First-principles data

AsBiLi2O6 [P4/m, No. 83], at 6 GPa / PBE (remark: doubtful) / density of states N(E) averaged over approximately EF ± 0.2 eV: 0.092 states/eV per atom
C5GeSi4 [I-4, No. 82], -3% uniaxial strain along [110], other dimensions held / PBE / conduction-band effective mass: 0.31 m_e
BePtO3 [Cmcm], at 4 GPa / PBE+rVV10L / calculated band gap Eg: 0.88 eV
Bi2Sb2SeTe5 [Pm, No. 6] / TPSS / calculated lowest direct band-gap energy E_dir: 0.475 eV